| formula | space group | system | theory | remark | result | expt. |
|---|---|---|---|---|---|---|
| Fe<sub>4</sub>GaHf<sub>3</sub> | R-3m | - | MACE-MPA-0 (machine-learned potential) | - | mean atomic volume 15 Å3/atom | - |
| SrSbAsO6 | P312 | - | SCAN | doubtful | hole effective mass (harmonic mean over directions) 4.438 mₑ | - |
| HfO<sub>3</sub>Zn | R-3 | at 6 GPa | DFT-r2SCAN | - | calculated smallest valence-to-conduction band gap at the same k-point 5.033 eV | - |
| ordered W<sub>0.5</sub>Mo<sub>0.5</sub>O<sub>3</sub> | R3m | -1.5% biaxial strain in the (0001) plane, other dimensions held | mTASK | - | electron effective mass m* 0.75 mₑ | - |
| Al<sub>6</sub>Ir<sub>5</sub> | Immm | - | DFT-PBEsol | - | formation energy per atom -0.9 eV/atom | - |
| SbYZn | P6<sub>3</sub>/mmc | - | PET-OMAD-S (machine-learned potential) | - | bulk modulus B 64 GPa | - |
| Hf2ZrN2 | R3m | at 10 GPa | r2SCAN-L | - | mean atomic volume 13 Å3/atom | - |
| ZrSi2 | P6222 | - | PET-OMat-S (machine-learned potential) | - | formation energy per atom -0.5 eV/atom | ZrSi2 (orthorhombic, Cmcm): formation enthalpy -159.4 kJ/mol, or -0.5507 eV/atom (298 K) |